Computed values

According to r²SCAN, tetragonal Sc5Ir4Zn (space group P4/mmm, no. 123) has a bare Drude plasma energy of 3.71 eV, a lowest of the three principal unscreened plasma energies of 3.63 eV, a ħω of the lowest plasmon of 12.76 eV, a plasmonic quality factor −ε_1/ε_2 at 633 nm of 0.62, a solar-weighted absorptance of an optically thick sample of 39 % and a luminous transmittance T_lum for a 10 nm thin film of 38 %.